vdW-DF-cx predicts that AuPd (R-3m) ((0001) in-plane biaxial strain of +1%, no out-of-plane cell relaxation) has a N(E) within ~0.2 eV of E_F of 0.619 states/eV per atom, a Fermi velocity averaged over the Fermi surface of 5.178 10⁵ m/s, a strain energy E_s of 3.740 meV/atom and a direction-averaged in-plane stress σ_ip (positive for tension) of 3.667 GPa.
PBEsol gives GeO8Si2Sn (Immm) (under 6 GPa pressure) a harmonic average of the effective mass of holes over crystal directions of 1.279 mₑ.
LDA predicts that CN2Nb2V (P-6m2) (same cell size and shape as TaNb2CN2) has a N(E) within ~0.2 eV of E_F of 0.460 states/eV per atom.
PBEsol predicts that C5Si4Sn (P3m1) (+3% [1-100] uniaxial strain, lateral dimensions fixed) has a harmonic average of the effective mass of holes over crystal directions of 0.591 mₑ, a strain energy E_s of 12.55 meV/atom and a uniaxial stress (tension positive) of 11.74 GPa.
PBEsol predicts that rutile (titanium dioxide) (under uniaxial strain of -2% in the [100] direction) has a strain energy E_s of 1.761 meV/atom and a uniaxial stress (tension positive) of -2.606 GPa.
r2SCAN gives Co6Ge3Si3Zr (P-6m2) (+2.4% (0001) biaxial strain) a perpendicular strain ε_⊥ along the (0001) normal of -1.284 %.
PBE gives GeN2OSi (Cm) ((001) in-plane biaxial strain of -2.25%, no out-of-plane cell relaxation) a theoretical min. direct gap of 3.747 eV.
MACE-MPA-0 (machine-learned potential) predicts that CsNO (Amm2) (remark: doubtful: it relaxed to a cell whose proportions differ from the given one's by over 8%) has a lowest optical phonon frequency at Γ (imaginary shown as negative) of 44.84 cm^-1.
PBE predicts that AsCo4Ge (P-6m2) has a ΔH_f of -0.01 eV/atom.
WC predicts that RuCo5 (Amm2) has a theoretical bandgap energy of 0.00 eV.
When unstrained ZnS (sphalerite, F-43m) is measured, the band gap is 3.6 eV. HSE06@PBE gives zinc-blende ZnS (F-43m) (+0.75% (110) biaxial strain) a theoretical bandgap energy of 3.30 eV.
EAM (force field) predicts that Co2Cu (P-3m1) (remark: without LO-TO splitting) has a highest optical phonon frequency at Γ of 267 cm^-1.
PET-OMat-S (machine-learned potential) predicts that HfN4Sn2 (Pm) has a bulk modulus B_0 of 91 GPa.
CHGNet 0.3.0 (machine-learned potential) predicts that TiNiSi2 (Pmn21) (remark: doubtful: it relaxed to a cell whose proportions differ from the given one's by over 8%) has a mean atomic volume of 13.2 A^3/atom.
LDA predicts that PbSSeSn (P3m1) has a harmonic average of the effective mass of holes over crystal directions of 0.196 mₑ.
HSE06@PBE gives O4Sn3Zn (P4mm) a theoretical min. direct gap of 2.296 eV.